Calculated properties

Crystal  Symmetry  Theory  Mean atomic volume [Å^3/atom]
chalcopyrite BeSiAs2  I-42d, #122  r2SCAN meta-GGA  19